First-principles data

With DD-r2SCANH, we obtain for F on the O site in MoOCl4 [I4, no. 79] (1 in 4) a total magnetization of the cell of 1 Bohr magnetons and a largest atomic spin magnetic moment of 0.447 Bohr magnetons.
With r²SCAN, we obtain for a neutral F-site vacancy (site 2 of 3) in AgFeKF6 [C2, no. 5] (27-atom cell) a total magnetization of the cell of 13 Bohr magnetons and a largest atomic spin magnetic moment of 4.085 Bohr magnetons.
With SOGGA11, we obtain for S on the Cl site (site 3 of 3) in ReCl3 [R-3m, no. 166] (1 in 18) a total magnetization of the cell of 1 Bohr magnetons and a largest atomic spin magnetic moment of 0.274 Bohr magnetons.
With MS1, we obtain for Bi on the Te site in Pb4Se3Te [P4/mmm, no. 123] (1 in 4) (remark: doubtful: the moment doesn't fit the electron count, so bands are partly filled on this k-mesh) a total magnetization of the cell of 0.557 Bohr magnetons and a largest atomic spin magnetic moment of 0.089 Bohr magnetons.
Calculations on Pt substituting for Si in SiC2N4 [Pn-3m] (1 in 8) with GGA-PBEsol (remark: doubtful: the cell isn't fully relaxed) yield a total magnetization of the cell of 2.035 Bohr magnetons and a largest atomic spin magnetic moment of 0.811 Bohr magnetons.
With HISS, we obtain for Ga on the Ge site (site 3 of 4) in a sheet of Ge4SSe3 (1 in 16) (remark: doubtful) a total magnetization of the cell of 1 Bohr magnetons.
Calculations on Cu on the Zn site in ZnGeSn2O6 [R3, no. 146] (1 in 4) with GGA-PBEsol yield a total magnetization of the cell of 1 Bohr magnetons and a largest atomic spin magnetic moment of 0.173 Bohr magnetons.
Calculations on a neutral Te antisite on the S site (site 2 of 5) in Mo3ZrS5Te3 [P3m1, no. 156] (36-atom cell) with r2SCAN+D3(BJ) (remark: doubtful) yield a total magnetization of the cell of 2.049 Bohr magnetons.
Calculations on Zn on the Li site (site 2 of 3) in TaLi7O6 [R3, no. 146] (1 in 14) with r²SCAN yield a total magnetization of the cell of 1 Bohr magnetons and a largest atomic spin magnetic moment of 0.109 Bohr magnetons.
With r²SCAN, we obtain for Fe substituting for Zn (next to 4 Se) in Zn3SSe2 [P31m] (1 in 18) a total magnetization of the cell of 4.001 Bohr magnetons and a largest atomic spin magnetic moment of 3.417 Bohr magnetons.
Calculations on La on the Zr site (4-fold site) in Zr3GeO8 [I-42m, no. 121] (1 in 6) with r²SCAN yield a total magnetization of the cell of 1 Bohr magnetons and a largest atomic spin magnetic moment of 0.120 Bohr magnetons.
With GGA-PBEsol, we obtain for neutral interstitial Mn in MnCdNa2Cl6 [R3, no. 146] (30-atom cell) a total magnetization of the cell of 20 Bohr magnetons and a largest atomic spin magnetic moment of 4.389 Bohr magnetons.